When the (La_Hf–Ta_Hf) defect complex in HfZrO4 [Pc] (polar orthorhombic phase, Hf and Zr in alternate (001) planes, charge 0, atom: Ta with 7 O at 1.88 to 2.24 Å, part of the defect) is calculated with r2SCAN ΔSCF (remark: such values missed their lab check, which had only other elements; the frozen core may make Ta's shifts 10 to 20% too large), the Ta 4f binding energy minus that of tantalum substituting for hafnium in charge state +1 is -0.25 eV, the initial-state component of the Ta 4f XPS chemical shift, referenced to tantalum substituting for hafnium in the +1 charge state is -0.27 eV and the final-state relaxation contribution to the Ta 4f BE shift (reference: Ta on the Hf sublattice at charge +1) is 0.02 eV.

When the (Ge_Zr–Ta_Zr) defect complex in monoclinic ZrO2 (charge -1, atom: Ta with 7 O at 1.96 to 2.27 Å, part of the defect) is calculated with HSE06 ΔSCF on r2SCAN geometries (remark: such values missed their lab check, which had only other elements; the frozen core may make Ta's shifts 10 to 20% too large), the Ta 4f binding energy minus that of tantalum substituting for zirconium in charge state +1 is -0.74 eV.

When the (Si_Hf–Ta_Hf) defect complex in monoclinic HfO2 [P21/c] (charge -1, atom: Ta with 7 O at 1.98 to 2.25 Å, part of the defect) is calculated with HSE06 ΔSCF on r2SCAN geometries (remark: such values missed their lab check, which had only other elements; the frozen core may make Ta's shifts 10 to 20% too large), the Ta 4f binding energy minus that of tantalum substituting for hafnium in charge state +1 is -1.61 eV.